crystal	symmetry	system	theory	remark	DOS within ~0.2 eV of E_F [states/eV per atom]
SrMgPd	Pnma	(100) surface, 15.0 Å film	DFT-LDA	doubtful	0.493